Within rev-vdW-DF2, the band of the rock of CH2 bonded to C and Si (mixed with the symmetric Si-O stretch of O bonded to C and Si; 2 modes per cell) at the reacting site after the step Si-H* + Si(nPr)(OMe)3 → Si-Si(nPr)(OMe)2* + MeOH on Si(100)-(2×1):H with one H bonded to each Si of every dimer (1.2 nm² per periodic cell) (remark: not checked against measurements; the product may have lower forms) is found to have an IR intensity per cell with the field normal to the surface of 30 km/mol.
The band of the O-H stretch of weakly hydrogen-bonded OH bonded to Si (2 modes per cell) at the reacting site after the step O-H* + O-MoCl4* → (O)2MoCl3* + HCl (earlier: MoCl5 binds at O-H and loses Cl as HCl) on amorphous SiO2 surface with 4.1 OH groups per nm² (1.5 nm² per periodic cell) was studied in DFT-PBEsol (remark: not checked against measurements; one small patch, and a learned potential made the glass; the product may have lower forms), where its IR intensity per cell with the field normal to the surface equals 200 km/mol.
The band of the antisymmetric N-H stretch of NH2 bonded to Si (2 modes per cell) at the reacting site after the step N-MoF5* + NH3 → N-MoF4(NH2)* + HF (earlier: MoF6 binds at N-H and loses F as HF; one surface proton had also moved) on β-phase Si3N4 (0001) surface with areal densities of 6.0 NH2/nm² and 6.0 NH/nm² (1.5 nm² per periodic cell) was studied in DFT-PBEsol (remark: not checked against measurements; the product may have lower forms), where its IR intensity per cell with the field normal to the surface equals 14 km/mol.
The band of the scissor of CH2 bonded to C and Zn (one mode per cell) at the reacting site after the step O-H* + ZnEt2 → O-ZnEt* + C2H6 on hydroxylated monoclinic HfO2(-111) slab carrying 2.3 bridging and 2.3 terminal OH groups per square nanometer (1.3 nm² per periodic cell) was studied in DFT-PBEsol (remark: not checked against measurements; the product may have lower forms), where its IR intensity per cell with the field normal to the surface equals 2.1 km/mol.